Computed values

* 4H-silicon carbide, (Cl_{C}–Al_{Si}) defect complex, 4H polytype, charge -1, spin 1/2, on the hexagonal site of C and the quasi-cubic site of Si, about C1 symmetry, nucleus: Cl with 2 Si at 2.17 to 2.47 Å and 1 Al at 2.25 Å, part of the defect, 2.47 Å from the atom with the most spin: PBEsol on HSE06 geometries C_Q(³⁵Cl) -16.0 MHz, spin density integrated over the atom's Voronoi cell 0.017 electrons